Calculated properties

At the PET-OMAD-S (machine-learned potential) level, C<sub>2</sub>Ge<sub>2</sub>HfSi<sub>3</sub> (P3m1) shows an atomic volume of 15 Å3/atom.
At the DFT (PBEsol) level, alpha-LiFeO2-type lithium indium oxide (under uniaxial strain of +2% in the [001] direction, other dimensions fixed) shows a strain energy E<sub>s</sub> of 1.135 meV per atom and a uniaxial tensile stress (negative in compression) of 1.588 GPa.
According to DFT-LDA, cubic hafnium(IV) nitride has a hole conductivity effective mass (directional harmonic mean) of 0.655 m_0.
At the PBE+D3+SOC level, Cl<sub>3</sub>KSr (P4/mbm) shows an electron effective mass of 0.46 m_0.
According to DFT (PBE), cubic perovskite potassium niobate (cell parameters taken from RbNbO<sub>3</sub>) (remark: doubtful) has an electron effective mass of 0.40 m_0.
According to DFT (PBEsol), BiGaO<sub>6</sub>Sc<sub>2</sub> (Cm) has a mass per unit volume of 6.551 g cm⁻³, an average distance from each atom to its closest neighbor of 2.039 Å, a lattice constant a of 12.57 Å, a lattice parameter b of 3.187 Å, a c of 6.615 Å and an interaxial angle β in the conventional cell of 117.3 deg.
According to RPBE, AlGa<sub>3</sub>N<sub>4</sub> (P-43m) has an atomic volume of 12 Å3/atom.
According to DFT (PBE), Pd<sub>4</sub>Si<sub>3</sub>V<sub>2</sub> (Amm2) has a formation energy per atom of -0.4 eV/atom.